{"compound": "AsSeF", "space_group": "P21", "method": "DFT-LDA", "volume [Å³/atom]": 18}
{"compound": "Ca4ZnCu5Ga2", "space_group": "Amm2", "method": "r²SCAN", "volume [Å³/atom]": 18}
{"compound": "SnPt4S10", "space_group": "C2/m", "system": "at 4.5 GPa", "method": "PET-OMAD-S+D3(BJ) (machine-learned potential)", "volume [Å³/atom]": 16}
{"compound": "ZrRuMnAl", "space_group": "F-43m", "system": "+1.6% uniaxial strain along [001]", "method": "PET-OMat-S (machine-learned potential)", "volume [Å³/atom]": 15}